crystal & system & theory & remark & highest temperature of the ALD window, scanned from 50 to 400 °C [°C] \\
\hline
thermal ALD of Rh on Rh(100) from Rh(CH2CHCH2)(CO)2, then O3, then H2 & doses: 10 Pa for 2 s then 100 Pa for 10 s then 100 Pa for 10 s, with 5 s purges & a mean-field microkinetic model on r2SCAN+rVV10//rev-vdW-DF2 (worse than guessing on published processes) & this model missed its lab check; the model has no sink for the precursor's carbon, so any that stays limits growth; no sign that the precursor is stable; saturation is unsure, as dense layers rebuild the surface & 400 \\